Simulation summary

Q: What does ωB97M-V/SMD//B3LYP-D4 with no outer waters give for aqueous-phase [As(C2H4NO2)(OH)2] (seesaw, singlet, ligand bound by 1 amine N and 1 carboxyl O; ligand, in any protonation state: glycinate)?
A: The ε_HOMO is -9.626 eV, the LUMO level (possibly a diffuse orbital) is 1.080 eV, the gas-to-solution transfer energy (continuum solvent model) is -160.6 kJ mol⁻¹ and the total dipole μ_tot is 11.43 D.

Task: estimate the r2SCAN + spin-orbit coupling + Boltzmann transport with a constant mean free path result for ZrRhP [Pnma] (r2SCAN structure, axes b < a < c) (remark: not checked against measurements; its Fermi surface is small, so slight doping could change this greatly).
Answer: Δρ⊥/ρ0 (orbital, averaged over three axes, Bλ = 100 T·nm) 6.7 %, Δρ⊥/ρ0 (orbital, averaged over three axes, Bλ = 1000 T·nm) 280 %, orbital magnetoresistance with field parallel to current (average of three axes, B times mean free path = 100 T nm) 1.2 % and orbital magnetoresistance with field parallel to current (average of three axes, B times mean free path = 1000 T nm) 16 %